First-principles data

## zinc-blende BP (F-43m), (110) surface, 4.8 Å film
DFT-LDA results
E_vac − EF: 6.0 eV

## trigonal Cu2HfP2 (P-3m1, No. 164), neutral missing Hf atom, supercell of 30 atoms
r2SCAN meta-GGA results
mean density of states in a window of roughly ±0.4 eV centred on EF: 0.310 states/eV per atom

## tetragonal Li2ZnSnSe4 (I-4, No. 82), Fe-for-Zn substitution, sublattice concentration 1/4
DFT-LDA results
net spin magnetization integrated over the cell: 4 μB
maximum atom-resolved spin moment: 3.269 μB

## rhombohedral PbSnSSe (R3m, No. 160), (11-20) surface, thickness t = 4.2 Å
r2SCAN meta-GGA results
E_vac − E_CBM: 3.3 eV